Computed values

Compound, System, Method, Remark, Result
"CoCp(CO)2 adsorbed on fluorinated bixbyite In2O3(111), with 3.4 bridging F per nm²", "non-dissociative adsorption, θ = 0.56 nm⁻²", ωB97M-V//r²SCAN+rVV10, not checked against measurements, adsorption energy (negative if bound) -1.10 eV
NH3_ad on the CoAl(110) facet terminated by both Al and Co and already bearing I adatoms at an areal density of 3.3 nm⁻², cell cross-section 0.91 nm^2, r²SCAN+rVV10//rev-vdW-DF2, the same calculation in rev-vdW-DF2 missed its lab check on clean surfaces; the slab's lower magnetic state isn't used, adsorption energy (negative if bound) -1.23 eV; change in adsorption energy from the clean surface (positive if weaker) -0.10 eV
Ru(Me-amd)2(CO)2 adsorbed on Ru(10-15) precovered with 11.8 H per nm², "1.69 nm² cell, Me-amd: N,N'-dimethylacetamidinate", optB88-vdW//rev-vdW-DF2, the same calculation in rev-vdW-DF2 missed its lab check on clean surfaces; an adsorbed state may be short-lived, adsorption energy (negative if bound) -3.87 eV; change in adsorption energy from the clean surface (positive if weaker) 1.67 eV
Rh(Me-amd)(CO)2 adsorbed on Rh(111) precovered with 11.4 Al per nm², "1.57 nm² cell, Me-amd: N,N'-dimethylacetamidinate", rev-vdW-DF2, "this method missed its lab check on clean surfaces; the surface itself rearranges; the layer rearranges into a higher form than its reference, and a lower one may exist; an adsorbed state may be short-lived; it may split as it lands; the layer has a lower arrangement that the search missed; the search may have missed a lower arrangement of the layer", adsorption energy (negative if bound) -3.67 eV
"EtOH adsorbed on Ge(111), with one H on each top Ge atom", "coverage 0.80 per nm², intact", r²SCAN+rVV10, not checked against measurements, adsorption energy (negative if bound) -0.23 eV
"CO2 adsorbed on silicon (100)-(2×1) with one NH2 and one H on every dimer, the NH2 groups lined up on the same side of the row", "non-dissociative adsorption, θ = 0.85 nm⁻²", RPBE-D3//r²SCAN+rVV10, "not checked against measurements; at best metastable, as a reacted form is lower in r2SCAN+rVV10", adsorption energy (negative if bound) -0.22 eV
CH3OH adsorbed on Mo(110) precovered with 2.3 (EtCp) per nm², 1.75 nm² cell, rev-vdW-DF2, this method missed its lab check on clean surfaces, adsorption energy (negative if bound) -0.48 eV
ZrCl4 adsorbed on GaN(0001) with 3/4 of the surface Ga atoms capped by H, "non-dissociative adsorption, θ = 0.95 nm⁻²", RPBE-D3//r²SCAN+rVV10, not checked against measurements; the slab has an unscreened polarization field; a bond of the surface opens, adsorption energy (negative if bound) -1.84 eV
Al(Me-amd)(CH3)2 on the Al/Ru-terminated RuAl(110) surface, "Me-amd: N,N'-dimethylacetamidinate", rev-vdW-DF2, "this method missed its lab check; some starts fell apart, so it may be short-lived", "adsorption energy (negative if bound) -2.09 eV; formation energy (against Al(s), CH4(g), NH3(g) and H2(g)) 2.50 eV"
chd adsorbed on Ir(111) precovered with 1.9 (MeCp) per nm², "1.61 nm² cell, chd: 1,3-cyclohexadiene", rev-vdW-DF2, this method missed its lab check on clean surfaces, adsorption energy (negative if bound) -2.17 eV
Cu(iPr-amd) adsorbed on Al-terminated θ-CuAl2(001) precovered with 0.5 iPr-amd per nm², "1.83 nm² cell, iPr-amd: N,N'-diisopropylacetamidinate", r²SCAN+rVV10//rev-vdW-DF2, the same calculation in rev-vdW-DF2 missed its lab check on clean surfaces, adsorption energy (negative if bound) -4.60 eV; change in adsorption energy from the clean surface (positive if weaker) 0.08 eV
"WF6 on GaAs(110) with OH on all top Ga sites and H on all top As sites, one per site", "non-dissociative adsorption, θ = 0.74 nm⁻²", r²SCAN+rVV10, "not checked against measurements; the surface is metastable, as it has a lower form; at best metastable, as a reacted form is lower in r2SCAN+rVV10", adsorption energy (negative if bound) -1.19 eV
"pyridine adsorbed on hydroxylated monoclinic ZrO2(001), with 7.5 bridging OH per nm²", "non-dissociative adsorption, θ = 0.93 nm⁻²", ωB97M-V//r²SCAN+rVV10, not checked against measurements, adsorption energy (negative if bound) -1.10 eV
"CoCp(CO)2 adsorbed on hydroxylated monoclinic HfO2(001), with 7.6 bridging OH per nm²", "coverage 0.95 per nm², intact", r²SCAN+rVV10, not checked against measurements, adsorption energy (negative if bound) -0.87 eV
"WF6 on AlN(10-10) with OH on all top Al sites and H on all top N sites, one per site", "non-dissociative adsorption, θ = 1.08 nm⁻²", ωB97M-V//r²SCAN+rVV10, "not checked against measurements; partly dissociated, with a bond stretched by over 18%; the surface is metastable, as it has a lower form; at best metastable, as a reacted form is lower in r2SCAN+rVV10; a bond of the surface opens", adsorption energy (negative if bound) -1.30 eV
Si2Cl6 adsorbate on the silicon-terminated (10-12) face of TaSi2 already covered by 11.8 additional silicon atoms per square nanometer, cell cross-section 1.53 nm^2, r²SCAN+rVV10//rev-vdW-DF2, the same calculation in rev-vdW-DF2 missed its lab check on clean surfaces, adsorption energy (negative if bound) -0.67 eV; change in adsorption energy from the clean surface (positive if weaker) -0.12 eV
cyclo[C(CHCH3)CHCHCHCH] adsorbed on Ru/Si-terminated CsCl-type RuSi(110) precovered with 12.3 Si per nm², cell cross-section 0.97 nm^2, rev-vdW-DF2, this method missed its lab check on clean surfaces, adsorption energy (negative if bound) -1.54 eV
"octafluorocyclobutane adsorbed on fluorinated rutile SnO2(110), with 4.7 terminal F and 4.7 bridging F per nm²", "coverage 0.78 per nm², intact", rev-vdW-DF2//r²SCAN+rVV10, not checked against measurements; depends on the slab's thickness, adsorption energy (negative if bound) -0.29 eV
B2H6 on F-functionalized α-cristobalite SiO2(101) (4.9 F per nm²), "non-dissociative adsorption, θ = 0.61 nm⁻²", RPBE-D3//r²SCAN+rVV10, not checked against measurements, adsorption energy (negative if bound) -0.23 eV
SiH3CH3 adsorbate on Si-terminated NiSi2(111) bearing 15.6 Ni atoms nm⁻², cell cross-section 1.15 nm^2, RPBE//rev-vdW-DF2, the same calculation in rev-vdW-DF2 missed its lab check on clean surfaces, adsorption energy (negative if bound) -0.86 eV
"O3 on fluorinated α-Al2O3(0001), terminal F density 5.1 nm⁻², bridging F density 5.1 nm⁻²", "non-dissociative adsorption, θ = 0.73 nm⁻²", RPBE-D3//r²SCAN+rVV10, not checked against measurements, adsorption energy (negative if bound) -0.34 eV
"MoCl5 adsorbed on hydroxylated hexagonal La2O3(0001), with 10.0 OH per nm²", "coverage 0.83 per nm², intact", RPBE-D3//r²SCAN+rVV10, "not checked against measurements; one of several forms of this termination; the surface is metastable, as it has a lower form; a bond of the surface opens", adsorption energy (negative if bound) -4.02 eV
"hexafluoroacetylacetone (enol) adsorbed on fluorinated anatase TiO2(101), with 5.2 terminal F and 5.2 bridging F per nm²", "non-dissociative adsorption, θ = 0.86 nm⁻²", r²SCAN+rVV10, not checked against measurements, adsorption energy (negative if bound) -0.57 eV
CH3 adsorbed on Al/Ni-terminated NiAl(110) precovered with 3.0 ethylcyclopentadienyl groups per square nanometre, cell cross-section 1.64 nm^2, optB88-vdW//rev-vdW-DF2, the same calculation in rev-vdW-DF2 missed its lab check on clean surfaces, adsorption energy (negative if bound) -1.58 eV
CH3CH(CH3)NCHCH3 adsorbed on Co/Si-terminated CoSi2(110), -, RPBE//rev-vdW-DF2, the same calculation in rev-vdW-DF2 missed its lab check, "adsorption energy (negative if bound) -0.44 eV; formation energy (against CH4(g), NH3(g) and H2(g)) 4.79 eV"
adsorbed F atom on Si-terminated tetragonal WSi2(112) in the presence of preadsorbed O (4.8 atoms nm⁻²), cell cross-section 1.24 nm^2, optB88-vdW//rev-vdW-DF2, the same calculation in rev-vdW-DF2 missed its lab check on clean surfaces; the surface itself rearranges, adsorption energy (negative if bound) -5.90 eV; change in adsorption energy from the clean surface (positive if weaker) -0.27 eV
atomic I on I-precovered (6.0 nm⁻²) Al/Sc-terminated Al3Sc(111), cell cross-section 1.16 nm^2, rev-vdW-DF2, this method missed its lab check on clean surfaces, adsorption energy (negative if bound) -2.31 eV; change in adsorption energy from the clean surface (positive if weaker) 0.75 eV